Computed values

rhombohedral MnO [No. 166], neutral missing Mn atom (VMn), 28-atom simulation cell, Mn-rich chemical potentials
functional: PBE
E_f: 0.11 eV

orthorhombic GaInP2 [No. 31], (100) facet, t_film = 8.1 Å
functional: PBE
specific surface energy: 0.51 J/m^2

tetragonal Hf4CN2 [No. 119], Sn-on-Hf substitution (SnHf) (4-fold site), substituted fraction x = 1/20
functional: PBE
density of states within about 0.4 eV of the Fermi energy: 0.444 states/eV per atom

orthorhombic WTa2CN2 [No. 38]
functional: PET-OMAD-S (machine-learned potential)
Hill shear modulus: 182.5 GPa
VRH Young's modulus: 458.6 GPa
VRH Poisson's ratio: 0.257
isotropic aggregate VP: 6.219 km/s
isotropic aggregate VS: 3.559 km/s
Debye temperature from elastic wave velocities: 525.3 K

RuCoNi [P21/m]
functional: r2SCAN+rVV10
magnetization M: 0.90 μB per atom

tetragonal SnHfO4 [No. 109], (110) facet, t_film = 9.6 Å
functional: LAK
theoretical energy band gap: 3.08 eV

monoclinic AlInCu2O4 [No. 12], (010) facet, t_film = 6.2 Å
functional: WC
electron affinity: 4.46 eV

orthorhombic Al2CuNi [No. 44]
functional: PBEsol
average volume per atom: 12.7 Å3/atom

MgMnMo2N4 [P-3m1]
functional: LDA
density of states within about 0.4 eV of the Fermi energy: 0.303 states/eV per atom
spin polarization near EF: 6.82 %
largest on-site spin moment: 1.583 μ_B

WMoN2 [P3m1]
functional: LDA
density of states within about 0.4 eV of the Fermi energy: 0.368 states/eV per atom

hexagonal MoTaC2 [No. 187]
functional: PET-OMAD-S (machine-learned potential)
incompressibility: 299 GPa

cubic Cu2O [No. 224], (111) facet, t_film = 9.8 Å
functional: HSE03
theoretical energy band gap: 1.65 eV
expt.: bulk Cu2O (Pn-3m): band gap = 2.17 eV (0 K)